DFT results

With r2SCAN with HSE06 band edges, we obtain for the Ga<sub>2</sub>AsSb(110)/Pt<sub>2</sub>Si interface (remark: this method failed a lab check: a barrier's change between two contacts on one III–V crystal; this method failed a lab check: a barrier's change between two nitrides or other such compounds on Si or Ge) an n-type barrier height of 0.12 eV and a p-type barrier height of 0.29 eV.